DFT results

(101)-oriented alpha-cristobalite SiO$_2$ with 4.9 Q3 Si-OH surface sites per nm², band of the C-C stretch of CH3 bonded to C (mixed with the rock of CH3 bonded to C; the lower in wavenumber of 2 such; 4 modes per cell) at the reacting site after the step O-H* + Hf(NEt2)4 → O-Hf(NEt2)3* + HNEt2, 1.6 nm² cell
functional: rev-vdW-DF2
remark: the product may have lower forms
mean length of the stretching bonds: 1.531 Å